First-principles data

According to PET-MAD-S 1.6 (machine-learned potential), orthorhombic ScNbB<sub>2</sub>(1 0 0) [Pmn2<sub>1</sub>, No. 31] (6.3-Å-thick slab) has a γ<sub>surf</sub> of 2.9 J/m².
According to RPBE, the (11-20) surface of LiIr [P-6m2] (6.6 Å film) (remark: doubtful: it includes the strain energy of another functional's geometry) has a γ<sub>surf</sub> of 1.7 J/m².
At the DFT (PBEsol) level, orthorhombic FeAs<sub>2</sub>(1 0 0) [Pnnm, No. 58] (13.1-Å-thick slab) (remark: doubtful) shows a γ<sub>surf</sub> of 2.4 J/m².
According to DFT (r2SCAN), monoclinic MnFeB<sub>8</sub>(1 1 0) [P2/m, No. 10] (10.0-Å-thick slab) (remark: doubtful: it includes the strain energy of another functional's geometry) has a γ<sub>surf</sub> of 1.9 J/m².
According to DFT (PBE), hexagonal MoP(11-20) (9.6-Å-thick slab) (remark: doubtful: it includes the strain energy of another functional's geometry) has a γ<sub>surf</sub> of 2.4 J/m².
At the PET-OMAD-S (machine-learned potential) level, the (110) surface of Ta2NbIr [Fm-3m] (4.5 Å film) shows a γ<sub>surf</sub> of 2.3 J/m².
At the DFT (r2SCAN) level, monoclinic Ta<sub>2</sub>TiVC<sub>4</sub>(0 1 0) [C2/m, No. 12] (7.7-Å-thick slab) (remark: doubtful: it includes the strain energy of another functional's geometry) shows a γ<sub>surf</sub> of 3.5 J/m².
According to DFT (PBE), trigonal ordered In<sub>0.5</sub>Al<sub>0.5</sub>P<sub>0.5</sub>Sb<sub>0.5</sub>(11-20) [P3m1, No. 156] (8.6-Å-thick slab) has a γ<sub>surf</sub> of 0.4 J/m².